DFT results

formula  case  functional  remark  calculated mean energy of the second-lowest minority-spin Ga p level in the gap (above the valence band edge) [eV]  calculated bottom of the second-lowest minority-spin Ga p level in the gap (above the valence band edge) [eV]  calculated top of the second-lowest minority-spin Ga p level in the gap (above the valence band edge) [eV]  filling of the second-lowest minority-spin Ga p level in the gap [%]  share on Ga of the second-lowest minority-spin Ga p level in the gap [%]
3C-SiC (F-43m) containing 1.5×10²¹ cm⁻³ of substitutional Ga_C (3.12% of the C sublattice)  periodic array of neutral dopants, at the undoped r2SCAN lattice, no spin-orbit coupling  HSE06 on r2SCAN geometries  not checked against measurements; the valence band edge is ill-defined  1.43  1.43  1.43  50  30